the reaction 1/2 Co2(CO)8(g) + 4 H2O2(g) → Co(s) + 4 CO2(g) + 4 H2O(g); ωB97M(2) with measured sublimation enthalpies (remark: the same calculation in ωB97M-V missed its lab check); enthalpy of reaction at 298 K -11.99 eV
wurtzite GaN (space group P63mc), B on Ga's site next to Zn on Ga's site, in its lowest form at each charge; DD-r2SCAN (remark: not checked against measurements); relaxation volume in charge state 0 -4.7 Å^3; formation energy sensitivity to equibiaxial tensile strain in the (001) plane for the defect with charge 0, ∂E<sub>form</sub>/∂ε 42 meV/%; strain sensitivity of the defect formation energy under [100] uniaxial tensile stress, signed minimum over orientations (q = 0) -9 meV/%; maximum ∂E<sub>form</sub>/∂ε over orientations, uniaxial tension along [100] with lateral relaxation, charge state 0 53 meV/%
Al<sub>2</sub>O<sub>3</sub>(0001) (α phase, clean surface), Co atom (in C11H10Co2O5; bonded to 4 C and Co, and to O of the surface) of the adsorbed product of the step CCTBA → CO* + C11H10Co2O5* (CCTBA dissociates at its Co-C bond), coverage = 0.73/nm2; HSE06 ΔSCF on r2SCAN+rVV10 geometries (remark: its lab check passed, but had no case like this; its calibration, in a metal, may not carry over; the product may have lower forms; less sure for a transition metal in a compound); Co 2p3/2 core ionization energy (relative to the vacuum level of the surface with no adsorbate, calibrated using one experimental peak) 785.56 eV
an O vacancy in amorphous In-Sn oxide (In:Sn = 1:1), Fermi level at the conduction band minimum, against ½O2; DD-PBE0 (remark: a learned potential made the glass; not checked against measurements; some of its traps are shallow in r2SCAN, and may ionise in a larger cell); site-to-site standard deviation of the formation energy in charge state 0 0.55 eV